Simulation summary

Calculations on ScSnO2 (R-3m) with DFT-HSE06 (remark: doubtful: it includes the strain energy of another functional's geometry) yield an energy of formation of -2.52 eV per atom.